Computed values

DFT (r2SCAN) predicts that interstitial W in alpha-Al2O3 (R-3c) (net spin 0 μB at charge +6 and 1 μB at charge +5, in a metastable form at charge +5) (remark: the same atoms are lower as another defect; one charge is never the lowest (negative U); an unsure charge correction; one charge would lose its carrier to a band; this method missed its lab check) has a transition level above valence band (+6/+5) of -0.46 eV and a transition level below conduction band (+6/+5) of 7.61 eV.